First-principles data

BaO₂Pb [R3̄m, rhombohedral]; r²SCAN+rVV10 (remark: without LO-TO splitting); highest Γ-point phonon frequency 512 cm^-1
IrMnS₄ [P2₁/c, monoclinic]; SCAN (remark: doubtful); near-Fermi-level density of states (DOS, window half-width ≈ 0.4 eV) 0.110 states/eV per atom
CsCl-type RuSi [Pm3̄m, cubic]; revTPSS; formation energy from the elements -0.78 eV atom⁻¹ [lab value: RuSi (phase not stated): formation enthalpy = -67 kJ/mol (298 K)]
PbB2GeO6 [R-3]; PBEsol (remark: doubtful); directional harmonic mean hole mass ⟨1/mh*⟩⁻¹ 1.685 mₑ
Al₂GaIn₃Se₄Te₂, nanosheet; PBE+D4; directional harmonic mean hole mass ⟨1/mh*⟩⁻¹ 0.270 mₑ
β-CK₂O₃ [C2/c, monoclinic], +1.5% uniaxial strain along [010]; r²SCAN; electron band mass 0.59 mₑ
nickeline (NiAs) [P63/mmc]; LDA; lowest Γ-point phonon frequency excluding acoustic modes (imaginary reported as negative) 121.0 cm^-1
In3GaP4 [Pmm2], +1.5% biaxial strain in the (001) plane; PBEsol; lattice constant a 4.134 Å; b lattice parameter 8.286 Å; unit-cell edge length c 5.674 Å; mass per unit volume 4.597 g/cm3; average nearest-neighbor distance 2.464 Å; shortest bond length from In to its first coordination sphere 2.536 Å